Computed values

Within DFT (r2SCAN), the point defect C_N⁰ (site 2 of 2) in a sheet of ZnB2C8N8 (19-site supercell) (remark: doubtful) is found to have an electron affinity of 8.89 eV.
the HgZn4Se2Te3 (11-20) surface (R3m, rhombohedral) (4.2-Å-thick slab) was studied in EV93, where its electron affinity equals 2.96 eV.
Within DFT-PBEsol, the Ta2S3 (110) surface (P21/m, monoclinic) (8.6-Å-thick slab) is found to have an electron affinity of 3.33 eV.
Within hybrid DFT (HSE06), the Ca2Ti2SnO8 (100) surface (C2/m, monoclinic) (10.4-Å-thick slab) is found to have an electron affinity of 0.58 eV.
Within HISS, the (110) surface of K2NaCrF6 (Fm-3m) (8.8 Å film) is found to have an electron affinity of 1.76 eV.
The (110) surface of SrSbS2I (P21/m) (12.6 Å film) was studied in DFT (r2SCAN), where its electron affinity equals 3.95 eV.
The (11-20) surface of SrMg2F6 (P-31m) (5.2 Å film) was studied in HSEsol, where its electron affinity equals 1.67 eV.
The (110) surface of half-Heusler TiRhSb (F-43m) (4.3 Å film) was studied in r2SCAN+D3(BJ)-ATM, where its electron affinity equals 4.03 eV.
Within DFT-PBEsol, the Cd2HgSSe2 (11-20) surface (P3m1, trigonal) (6.4-Å-thick slab) is found to have an electron affinity of 4.32 eV.
Within DFT (r2SCAN), the Li4CuNCl2 (010) surface (Immm, orthorhombic) (14.7-Å-thick slab) is found to have an electron affinity of 1.50 eV.
Within DFT (r2SCAN), a thin (100)-oriented layer of BaCuSF (approximately 8 Å thick) is found to have an electron affinity of 1.54 eV.
The point defect V_Se⁰ (next to 2 Pd and 1 Sn) in a sheet of PdSnSe4 (36-site supercell) was studied in rev-vdW-DF2, where its electron affinity equals 5.24 eV.
the AlBP2 (100) surface (Pmn21, orthorhombic) (15.5-Å-thick slab) was studied in r2SCAN+D3(BJ), where its electron affinity equals 3.80 eV.
The (11-20) surface of RbLuO2 (P63/mmc) (5.1 Å film) was studied in DFT (r2SCAN), where its electron affinity equals 1.15 eV.
the Pb2HgS3 (100) surface (C2/m, monoclinic) (12.0-Å-thick slab) was studied in hybrid DFT (HSE06), where its electron affinity equals 3.15 eV.
the Sr2Sc2O5 (010) surface (C2/m, monoclinic) (4.1-Å-thick slab) was studied in DFT (r2SCAN), where its electron affinity equals 1.15 eV.